Computed values

According to r2SCAN+rVV10, LiSiBO$_{4}$ (I-4, tetragonal) has a magnetic moment of 0.0 Bohr magnetons per atom.